Computed values

When the elementary step *NO → *N + *O on Ru(101̄5) is calculated with RPBE//rev-vdW-DF2 (remark: not checked against measurements), the reaction energy (each species adsorbed separately) is -2.22 eV.

We ran ωB97M-V//r2SCAN+rVV10 on AlCl₃ adsorbate on bixbyite Y₂O₃(111) bearing 3.1 bridging F per nm² from fluorination (undissociated, 0.52 molecules/nm²) (remark: not checked against measurements) and found that its adsorption energy (against half a free Al2Cl6 molecule) is -2.97 eV.

We ran r2SCAN meta-GGA on In-site-doped InGaZnO₄ (R3m, Ti/(Ti + In) = 6.25 at.%, N_Ti = 7.7×10²⁰ cm⁻³) (host crystal with unmixed Ga and Zn layers at its undoped r2SCAN lattice constants, regularly spaced neutral dopants, without spin-orbit effects) (remark: the same calculation in HSE06 missed its lab check) and found that its rise of the absorption edge (undoped host with as many electrons in rigid bands) is 1.005 eV, its optical effective mass (undoped host with as many electrons in rigid bands) is 0.391 m_e and its unscreened plasma energy (undoped host with as many electrons in rigid bands) is 1.64 eV.

We ran DFT (PBEsol) on MoSi₂ (I4/mmm) (C11b crystal, pulled along [001], hydrostatic confining pressure held at 4 GPa, other stresses relaxed, stress and strain exclude the hydrostatic preload) (remark: not checked against measurements; in r2SCAN an instability sets in before the peak) and found that its ideal tensile strength (first peak of the true stress) is 39.6 GPa and its engineering tensile strain at the peak stress is 20 %.

We ran rev-vdW-DF2//r2SCAN+rVV10 on the reaction F(g) → F(surface) on initially bare RuAl(110), after adsorbing 1.0 F per nm² (1.00 nm² cell) (remark: r2SCAN+rVV10 missed its lab check; r2SCAN+rVV10's magnetism here may be an artefact) and found that its mean reaction energy (from zero up to this coverage) is -4.69 eV.

We ran CCSD(T)//PBE0-D3(BJ) on the gas-phase reaction BH2(NMe2) → BH + HNMe2 (remark: not checked against measurements; the saddle lies below the separated products) and found that its activation enthalpy at 298 K (one step) is 437.9 kJ/mol.

We ran optB88-vdW//rev-vdW-DF2 on the reaction CH3CC* → CH2CC* + H* on Ni(111) (remark: the same calculation in rev-vdW-DF2 missed its lab check) and found that its activation barrier from the adsorbed reactant is 0.87 eV.

When gaseous TeCl4 (name: tellurium tetrachloride) is calculated with ωB97M-V//ωB97X-D3(BJ), the Cl 3p share of the orbital emptied by vertical ionization is 77 %, the Te 5p share of the orbital emptied by vertical ionization is 11 %, the Te 5s share of the orbital emptied by vertical ionization is 10 % and the root-mean-square radius of the orbital emptied by vertical ionization is 2.4 Å.